First-principles data

perovskite-type CdO₃V was studied in LDA, where its magnetic moment equals 0.00 μB per atom.
Al (biaxially strained by -3.6% in the (110) plane) was studied in LDA, where its theoretical band gap equals 0.00 eV. Experimentally, unstrained Al (Fm-3m) has a band gap of 0 eV (a metal, no gap).
Within vdW-DF, CoIrRuTa [Pmmm, #47] is found to have a density of states within about 0.2 eV of the Fermi level of 0.841 states/eV per atom and a mean Fermi velocity of 3.960 10⁵ m/s.
Co₃Ni₃PdZn [P4mm, #99] was studied in PBEsol, where its density of states within about 0.2 eV of the Fermi level equals 1.202 states/eV per atom, its spin polarisation near the Fermi level equals -71.31 % and its largest spin moment on one atom equals 1.724 μB.
Within HSE06@PBE, ClCsI₂Sr [P4/mmm, #123] is found to have a theoretical band gap of 4.76 eV.
Co₅Pd₃ [Pm, #6] (biaxially strained by -1% in the (100) plane) was studied in PBEsol, where its magnetic moment equals 1.20 μB per atom.
Within r²SCAN, HfZr [P-6m2] (remark: without LO-TO splitting) is found to have a highest zone-center phonon of 120 cm⁻¹.
Within PBEsol, AgI₃Na₂ [P-3m1, #164] is found to have a static dielectric constant of 9.8.
Within LDA, Ga3ScAl2N6 [P31m] is found to have a formation energy of -1.32 eV per atom.
SnBr2 [Pnma] was studied in HSE06@PBE, where its theoretical band gap equals 3.06 eV. In experiments on it, the band gap is 3.4 eV.
alpha-quartz BeF2 [P3121] was studied in PBEsol (remark: without LO-TO splitting), where its highest zone-center phonon equals 859 cm⁻¹.
Within PBEsol, Cd4TeS3 [P-43m] (+0.8% uniaxial strain along [111]) is found to have an electron effective mass of 0.08 electron masses.